compound  space group  theory  remark  ΔHf [eV per atom]
HfZr4Nb2N7  C2/m  TPSS  doubtful: it includes the strain energy of another functional's geometry  -1.6